transition-state theory on r2SCAN+rVV10 gives RuO4 adsorbed on a full inhibitor layer of (dimethylamino)trimethylsilane (bound by SiMe3(NMe2) + H* → SiC3H9* + C2H7N; 0.7 per nm²) on amorphous SiO2 with a methylated surface, used as a model of SiOCH, having 2.8 Si-CH3 and 1.4 OH per square nanometer (1.45 nm² cell, gas at 10 Pa) (remark: not checked against measurements; one patch of a glass that a learned potential made; the slab may have a lower form; with estimated vibrations) a log10 of the equilibrium fractional coverage by the intact molecule, ignoring reactions (250 °C) of -6.5.